First-principles data

* GaN (R3m, No. 160), external pressure of 5 GPa: DFT (r2SCAN) wavenumber of the lowest-lying optical phonon at the Brillouin zone centre (negative if imaginary) 89.89 cm-1, average high-frequency dielectric constant 5.371, long-wavelength refractive index n_∞ averaged over polarisation directions 2.317, birefringence n_∥ − n_⊥ relative to the optic axis 0.015; vs expt.: GaN (hexagonal, P63mc) at ambient pressure: electronic permittivity = 5.35 (298 K); GaN (wurtzite, P63mc) at ambient pressure: refractive index = 2.3 (infrared)